Simulation summary

Task: estimate the r²SCAN+U result for LiNiSbO₄ (Imma).
Answer: elastic shear modulus 64 GPa and E 161 GPa

Task: estimate the r2SCAN meta-GGA result for MnFe$_2$Ge$_3$ (No. 65).
Answer: elastic shear modulus 72 GPa and E 176 GPa

Task: estimate the r2SCAN meta-GGA result for LaSe2 (P21/c).
Answer: elastic shear modulus 36 GPa and E 91 GPa

Q: What does r2SCAN meta-GGA give for Sr3Ni2O6 (I4/mmm)?
A: The elastic shear modulus is 66 GPa and the E is 168 GPa.

Task: estimate the r²SCAN+U result for Li$_4$Al$_3$Cr$_3$Sb$_2$O$_{16}$ (No. 8).
Answer: elastic shear modulus 99 GPa and E 249 GPa

Task: estimate the r2SCAN meta-GGA result for Nd$_2$Cu$_2$Hg (No. 127).
Answer: elastic shear modulus 19 GPa and E 52 GPa

Task: estimate the r2SCAN meta-GGA result for BaNi$_5$Ge$_3$ (No. 63).
Answer: elastic shear modulus 55 GPa and E 143 GPa

Task: estimate the r2SCAN meta-GGA result for Y$_2$Rh$_9$B$_6$ (No. 191).
Answer: elastic shear modulus 109 GPa and E 281 GPa

Task: estimate the r²SCAN+rVV10 result for Ca$_2$P$_2$Se$_6$ (No. 148).
Answer: elastic shear modulus 14 GPa and E 36 GPa

Task: estimate the r2SCAN meta-GGA result for LaRhCd$_3$ (No. 11).
Answer: elastic shear modulus 23 GPa and E 61 GPa

Task: estimate the r2SCAN meta-GGA result for Sr3Sc4O9 (R32).
Answer: elastic shear modulus 64 GPa and E 166 GPa

Task: estimate the r²SCAN+rVV10 result for Zn$_3$CrO$_6$ (No. 2).
Answer: elastic shear modulus 40 GPa and E 106 GPa